First-principles data

crystal	system	method	remark	change in adsorption energy from the clean surface (positive if weaker) [eV]
Al(CH3)2 on Al-terminated θ-CuAl2(001) at a dmap precoverage of 2.2 per nm²	1.83 nm² cell, dmap: 1-dimethylamino-2-propoxide	optB88-vdW//rev-vdW-DF2	the same calculation in rev-vdW-DF2 missed its lab check on clean surfaces; the surface itself rearranges; the clean surface's cell may differ in width	-0.09
H2 adsorbed on Ir(211) precovered with 14.6 F per nm²	1.09 nm² cell	optB88-vdW//rev-vdW-DF2	the same calculation in rev-vdW-DF2 missed its lab check on clean surfaces; an adsorbed state may be short-lived; it may split as it lands; the layer has a lower arrangement that the search missed	-0.02
rhodium cyclo[C(CH2)CHCHCHCH] fragment on Rh(211) with a 5.6 O/nm² precoverage	1.07 nm² cell	RPBE//rev-vdW-DF2	the same calculation in rev-vdW-DF2 missed its lab check on clean surfaces; an adsorbate's ring lies on the surface, and has nearly left its metal; the search may have missed a lower arrangement of the layer; it binds differently on the clean surface	0.59
BH3(ads) on Ru(10-15) with an initial acetylacetonate coverage of 1.8 per nm²	1.69 nm² cell, acac: acetylacetonate	rev-vdW-DF2	this method missed its lab check on clean surfaces; the clean surface's cell may differ in width	-0.03
atomic H adsorbed on Co/Si-terminated CoSi(100) precovered with 10.2 H per nm²	1.56 nm² cell	r2SCAN+rVV10//rev-vdW-DF2	the same calculation in rev-vdW-DF2 missed its lab check on clean surfaces; the slab's lower magnetic state isn't used; the clean surface's cell may differ in width	0.21
TiBr4 on Al-terminated γ-TiAl(110) with 7.3 Br nm⁻² preadsorbed	1.37 nm² cell	optB88-vdW//rev-vdW-DF2	the same calculation in rev-vdW-DF2 missed its lab check on clean surfaces; the surface itself rearranges; an adsorbed state may be short-lived; the layer has a lower arrangement that the search missed; may include a further rebuilding of the surface; it binds differently on the clean surface	1.68
Ni(CO)4* on I-precovered Ni-terminated δ-Ni2Si(100) (cell axes ordered b < a < c, 4.8 I per nm²)	1.05 nm² cell	rev-vdW-DF2	this method missed its lab check on clean surfaces; the layer rearranges into a higher form than its reference, and a lower one may exist; it may split as it lands; an adsorbed state may be short-lived	0.02
AlCl3 adsorbed on Al-terminated RuAl(100) precovered with 2.5 (EtCp) per nm²	1.61 nm² cell	optB88-vdW//rev-vdW-DF2	the same calculation in rev-vdW-DF2 missed its lab check on clean surfaces; the search may have missed a lower arrangement of the layer; the clean surface's cell may differ in width	0.76
SiH3SiH2SiH2 adsorbed on Si-terminated Mo3Si(110) precovered with 8.9 Cl per nm²	1.35 nm² cell	RPBE//rev-vdW-DF2	the same calculation in rev-vdW-DF2 missed its lab check on clean surfaces; the surface itself rearranges; the layer rearranges into a higher form than its reference, and a lower one may exist; an adsorbed state may be short-lived; an adsorbate has partly split	2.60
Ti(CH3)Cl3 on Si-terminated C54 TiSi2(111) with a preadsorbed chlorine density of 10.3 × 10¹⁴ atoms/cm²	1.36 nm² cell	rev-vdW-DF2	this method missed its lab check on clean surfaces; the surface itself rearranges; the layer rearranges into a lower form than its reference; it may split as it lands; an adsorbed state may be short-lived; the layer has a lower arrangement that the search missed; may include a further rebuilding of the surface; it binds differently on the clean surface	0.69
Si2Cl6 on Ni/Si-terminated NiSi(111) with preadsorbed acac (1.9 nm⁻²)	1.54 nm² cell, acac: acetylacetonate	RPBE//rev-vdW-DF2	the same calculation in rev-vdW-DF2 missed its lab check on clean surfaces; the clean surface's cell may differ in width	0.03
AlI3 on the Al/Rh-terminated (110) surface of RhAl at an initial Cl coverage of 5.9 atoms nm⁻²	1.01 nm² cell	r2SCAN+rVV10//rev-vdW-DF2	the same calculation in rev-vdW-DF2 missed its lab check on clean surfaces; an adsorbate has partly split; a ligand has nearly left the adsorbed molecule; an adsorbed state may be short-lived; it may split as it lands	1.06
AlH(CH3)2 adsorbed on Al-terminated Al3Ta(110) precovered with 7.2 Br per nm²	1.4 nm² cell	optB88-vdW//rev-vdW-DF2	the same calculation in rev-vdW-DF2 missed its lab check on clean surfaces; the surface itself rearranges; the layer rearranges into a lower form than its reference; may include a further rebuilding of the surface; it binds differently on the clean surface	0.45
SiH2CH3 adsorbed on Si-terminated CoSi2(111) precovered with 2.7 Me-amd per nm²	1.49 nm² cell, Me-amd: N,N'-dimethylacetamidinate	rev-vdW-DF2	this method missed its lab check on clean surfaces; an adsorbed state may be short-lived; the layer has a lower arrangement that the search missed; the clean surface's cell may differ in width	-0.04
SiHCl3/PtSi(011) (b < a < c setting, Si-terminated) with 17.7 Pt/nm² preadsorbed	1.58 nm² cell	RPBE//rev-vdW-DF2	the same calculation in rev-vdW-DF2 missed its lab check on clean surfaces; an adsorbed state may be short-lived; it may split as it lands; it binds differently on the clean surface	0.08
SiHI2/IrSi(011) (b < a < c setting, Si-terminated) with 8.9 Cl/nm² preadsorbed	1.57 nm² cell	RPBE//rev-vdW-DF2	the same calculation in rev-vdW-DF2 missed its lab check on clean surfaces; an adsorbed state may be short-lived	2.08
CH2OH adsorbed on the Mo(110) surface with 2.3 preadsorbed EtCp ligands per nm²	1.75 nm² cell	rev-vdW-DF2	this method missed its lab check on clean surfaces; the clean surface's cell may differ in width	0.33
MoF5 adsorbed on the Cl-precovered (6.5 nm⁻²), Si-terminated (112) surface of tetragonal MoSi2	1.24 nm² cell	RPBE//rev-vdW-DF2	the same calculation in rev-vdW-DF2 missed its lab check on clean surfaces; the surface itself rearranges; the layer rearranges into a higher form than its reference, and a lower one may exist; may include a further rebuilding of the surface; it binds differently on the clean surface	1.67
AlH3(N(CH3)3) adsorbed on Al-terminated Al3Ti(110) precovered with 15.0 F per nm²	1.4 nm² cell	optB88-vdW//rev-vdW-DF2	the same calculation in rev-vdW-DF2 missed its lab check on clean surfaces; the surface itself rearranges; the layer rearranges into a lower form than its reference; an adsorbed state may be short-lived; it may split as it lands; may include a further rebuilding of the surface; it binds differently on the clean surface	0.32
CH3 adsorbed on Al/Ni-terminated NiAl(110) precovered with 1.2 iPr-amd per nm²	1.64 nm² cell, iPr-amd: N,N'-diisopropylacetamidinate	r2SCAN+rVV10//rev-vdW-DF2	the same calculation in rev-vdW-DF2 missed its lab check on clean surfaces; the clean surface's cell may differ in width	0.13
AlH(CH3) coadsorbed with a pre-existing Cp adlayer (3.0 per nm²) on Al/Sc-terminated Al3Sc(111)	2.03 nm² cell	rev-vdW-DF2	this method missed its lab check on clean surfaces; the surface itself rearranges; an adsorbed state may be short-lived; may include a further rebuilding of the surface; the clean surface's cell may differ in width	0.13
Ru(CH3C(CH)C(CH2)CH3) adsorbed on Ru/Si-terminated CsCl-type RuSi(110) precovered with 14.4 Si per nm²	0.97 nm² cell	optB88-vdW//rev-vdW-DF2	the same calculation in rev-vdW-DF2 missed its lab check on clean surfaces; the surface itself rearranges; an adsorbed state may be short-lived; it binds differently on the clean surface	-1.36